Formula; Case; Theory; Remark; Result
β-Ga2O3 (C2/m) with 4.17% Ti occupancy of the Ga sublattice (N_Ti = 1.6×10²¹ cm⁻³); periodic array of neutral dopants, site beside 6 O, at the undoped r2SCAN lattice, site symmetry m, no spin-orbit coupling; r²SCAN; "not checked against measurements; one dopant per cell can't show mixed charge states; dopant states pin the Fermi level, so the carrier count is an estimate"; free-electron count per dopant 0.06
β-Ga2O3 (C2/m) with 4.17% Sn occupancy of the Ga sublattice (N_Sn = 1.6×10²¹ cm⁻³); periodic array of neutral dopants, site beside 6 O, at the undoped r2SCAN lattice, site symmetry m, no spin-orbit coupling; HSE06 on r2SCAN geometries; not checked against measurements; "free-electron count per dopant 1; theoretical undoped host band gap 4.149 eV"
ZnO (space group P63mc) with 2.08% Ti occupancy of the Zn sites (8.8×10²⁰ Ti atoms per cm³); periodic array of neutral dopants, at the undoped r2SCAN lattice, no spin-orbit coupling; LAK on r2SCAN geometries; not checked against measurements; free-electron count per dopant 2
Sb-doped 3C-SiC (F-43m) with 6.25% of the Si sites substituted (3.0×10²¹ cm⁻³); periodic array of neutral dopants, at the undoped r2SCAN lattice, no spin-orbit coupling; r²SCAN; not checked against measurements; free-electron count per dopant 1
P-substituted 3C-SiC (F-43m, 0.926% of the C sublattice, dopant concentration 4.5×10²⁰ cm⁻³); periodic array of neutral dopants, at the undoped r2SCAN lattice, no spin-orbit coupling; TASK on r2SCAN geometries; not checked against measurements; free-electron count per dopant 1
ZnO (P63mc) with Zr on 2.78% of the Zn sites (1.2×10²¹ cm⁻³); periodic array of neutral dopants, at the undoped r2SCAN lattice, no spin-orbit coupling; HSE06 on r2SCAN geometries; not checked against measurements; "free-electron count per dopant 2; theoretical undoped host band gap 2.514 eV"
bulk SnO2 (P42/mnm) in which Cl substitutes for 3.12 mol% of the O (dopant density 1.7×10²¹ cm⁻³); periodic array of neutral dopants, at the undoped r2SCAN lattice, site symmetry mm2, no spin-orbit coupling; LAK on r2SCAN geometries; "not checked against measurements; another form is close in energy, and other methods may prefer it"; free-electron count per dopant 1
P42/mnm phase of SnO2 in which antimony substitutes for 2.08% of the tin atoms (5.7×10²⁰ dopants per cm³); periodic array of neutral dopants, at the undoped r2SCAN lattice, no spin-orbit coupling; LAK on r2SCAN geometries; not checked against measurements; free-electron count per dopant 1
Si3Ge:As (P-4m2, [As] = 2.5×10²⁰ cm⁻³, 2.08% of Ge sites); ordered alloy, periodic array of neutral dopants, at the undoped r2SCAN lattice, no spin-orbit coupling; LAK on r2SCAN geometries; not checked against measurements; free-electron count per dopant 1
bismuth-doped silicon (Fd-3m) with a substitutional dopant concentration of 3.9×10²⁰ cm⁻³ (0.781 at.%); periodic array of neutral dopants, at the undoped r2SCAN lattice, no spin-orbit coupling; HSE06 on r2SCAN geometries; not checked against measurements; "free-electron count per dopant 1; theoretical undoped host band gap 1.143 eV"
As-substituted 4H-SiC (P63mc, dopant concentration 7.6×10²⁰ cm⁻³, 1.56% of Si positions); periodic array of neutral dopants, site beside 4 C (quasi-cubic), at the undoped r2SCAN lattice, site symmetry 3m, no spin-orbit coupling; r²SCAN; "not checked against measurements; another form is close in energy, and other methods may prefer it"; free-electron count per dopant 1
InAs (F-43m) with Se replacing 3.7% of the As atoms (6.6×10²⁰ cm⁻³); periodic array of neutral dopants, at the undoped r2SCAN+rVV10 lattice, no spin-orbit coupling; HSE06 on r2SCAN geometries; not checked against measurements; "free-electron count per dopant 1; theoretical undoped host band gap 0.394 eV"
Bi-doped 3C-SiC (F-43m) with 3.12% of the C sites substituted (1.5×10²¹ cm⁻³); periodic array of neutral dopants, at the undoped r2SCAN lattice, no spin-orbit coupling; TASK on r2SCAN geometries; not checked against measurements; free-electron count per dopant 1
bulk ZnO (P63mc) in which aluminum occupies 6.25% of the zinc positions (impurity density 2.6×10²¹ cm⁻³); periodic array of neutral dopants, at the undoped r2SCAN lattice, no spin-orbit coupling; LAK on r2SCAN geometries; not checked against measurements; free-electron count per dopant 1
R3m-structured InGaZnO4 with 7.7×10²⁰ Ge atoms per cubic centimeter in place of 6.25% of its Zn atoms; crystal with Ga and Zn in separate layers, periodic array of neutral dopants, at the undoped r2SCAN lattice, no spin-orbit coupling; TASK on r2SCAN geometries; not checked against measurements; free-electron count per dopant 2
As-doped 3C-SiC (F-43m) with 3.12% of the Si sites substituted (1.5×10²¹ cm⁻³); periodic array of neutral dopants, at the undoped r2SCAN lattice, no spin-orbit coupling; TASK on r2SCAN geometries; not checked against measurements; free-electron count per dopant 1
2H-WS2 (P63/mmc) with Cl on 2.08% of the S sites (7.7×10²⁰ cm⁻³); bulk layered crystal, periodic array of neutral dopants, at the undoped r2SCAN+rVV10 lattice, no spin-orbit coupling; r2SCAN on r2SCAN+rVV10 geometries; "not checked against measurements; one dopant per cell can't show mixed charge states"; free-electron count per dopant 1
bulk ZnO (P63mc) in which niobium occupies 2.78% of the zinc positions (impurity density 1.2×10²¹ cm⁻³); periodic array of neutral dopants, at the undoped r2SCAN lattice, site symmetry m, no spin-orbit coupling; r²SCAN; "not checked against measurements; another form is close in energy, and other methods may prefer it; one dopant per cell can't show mixed charge states; dopant states pin the Fermi level, so the carrier count is an estimate"; free-electron count per dopant 1.3
InP (F-43m) with Sn replacing 3.7% of the In atoms (7.3×10²⁰ cm⁻³); periodic array of neutral dopants, at the undoped r2SCAN+rVV10 lattice, no spin-orbit coupling; HSE06 on r2SCAN geometries; "not checked against measurements; one dopant per cell can't show mixed charge states"; free-electron count per dopant 1
Ia-3 phase of In2O3 in which titanium substitutes for 6.25% of the indium atoms (1.9×10²¹ dopants per cm³); periodic array of neutral dopants, site beside 6 O, at the undoped r2SCAN lattice, site symmetry 2, no spin-orbit coupling; HSE06 on r2SCAN geometries; "not checked against measurements; another form is close in energy, and other methods may prefer it; one dopant per cell can't show mixed charge states"; free-electron count per dopant 1
Si3Ge (space group P-4m2) with 4.17% of the Si atoms replaced by Te (1.5×10²¹ cm⁻³); ordered alloy, periodic array of neutral dopants, site beside 2 Si and 2 Ge, at the undoped r2SCAN lattice, site symmetry mm2, no spin-orbit coupling; HSE06 on r2SCAN geometries; "not checked against measurements; another form is close in energy, and other methods may prefer it"; free-electron count per dopant 2
ZnO (space group P63mc) with 1.39% In occupancy of the Zn sites (5.9×10²⁰ In atoms per cm³); periodic array of neutral dopants, at the undoped r2SCAN lattice, no spin-orbit coupling; LAK on r2SCAN geometries; not checked against measurements; free-electron count per dopant 1
Si3Ge (space group P-4m2) with 12.5% of the Ge atoms replaced by Bi (1.5×10²¹ cm⁻³); ordered alloy, periodic array of neutral dopants, at the undoped r2SCAN lattice, no spin-orbit coupling; r²SCAN; not checked against measurements; free-electron count per dopant 1
arsenic-doped germanium (Fd-3m) with a substitutional dopant concentration of 3.4×10²⁰ cm⁻³ (0.781 at.%); periodic array of neutral dopants, at the undoped r2SCAN lattice, no spin-orbit coupling, conduction band edge taken at L; r²SCAN; not checked against measurements; free-electron count per dopant 1
Sb-doped 4H-SiC (P6₃mc, 1.3×10²¹ cm⁻³, 2.78% of C sites substituted); periodic array of neutral dopants, site beside 4 Si (hexagonal), at the undoped r2SCAN lattice, site symmetry 3m, no spin-orbit coupling; LAK on r2SCAN geometries; "not checked against measurements; another form is close in energy, and other methods may prefer it"; free-electron count per dopant 1
InGaZnO4 (R3m) containing 3.1×10²¹ cm⁻³ of Ce_In defects (25% of In sites); crystal with Ga and Zn in separate layers, periodic array of neutral dopants, at the undoped r2SCAN lattice, no spin-orbit coupling; LAK on r2SCAN geometries; "not checked against measurements; one dopant per cell can't show mixed charge states; dopant states pin the Fermi level, so the carrier count is an estimate"; free-electron count per dopant 0.12
Si3Ge:As (P-4m2, [As] = 7.5×10²⁰ cm⁻³, 6.25% of Ge sites); ordered alloy, periodic array of neutral dopants, at the undoped r2SCAN lattice, no spin-orbit coupling; r²SCAN; not checked against measurements; free-electron count per dopant 1
bulk ZnO (P63mc) in which scandium occupies 2.78% of the zinc positions (impurity density 1.2×10²¹ cm⁻³); periodic array of neutral dopants, at the undoped r2SCAN lattice, no spin-orbit coupling; r²SCAN; not checked against measurements; free-electron count per dopant 1
R3m-structured InGaZnO4 with 7.7×10²⁰ Hf atoms per cubic centimeter in place of 6.25% of its In atoms; crystal with Ga and Zn in separate layers, periodic array of neutral dopants, at the undoped r2SCAN lattice, site symmetry 3m, no spin-orbit coupling; r²SCAN; "not checked against measurements; another form is close in energy, and other methods may prefer it"; free-electron count per dopant 1
R3m-structured InGaZnO4 with 4.9×10²⁰ Sn atoms per cubic centimeter in place of 4% of its Ga atoms; crystal with Ga and Zn in separate layers, periodic array of neutral dopants, at the undoped r2SCAN lattice, no spin-orbit coupling; TASK on r2SCAN geometries; not checked against measurements; free-electron count per dopant 1
InAs (F-43m) with 6.25% of the In atoms replaced by Ge (1.1×10²¹ cm⁻³); periodic array of neutral dopants, at the undoped r2SCAN+rVV10 lattice, no spin-orbit coupling; HSE06 on r2SCAN geometries; not checked against measurements; "free-electron count per dopant 1; theoretical undoped host band gap 0.382 eV"
InP (F-43m) with S replacing 3.12% of the P atoms (6.1×10²⁰ cm⁻³); periodic array of neutral dopants, at the undoped r2SCAN+rVV10 lattice, no spin-orbit coupling; r²SCAN; not checked against measurements; free-electron count per dopant 1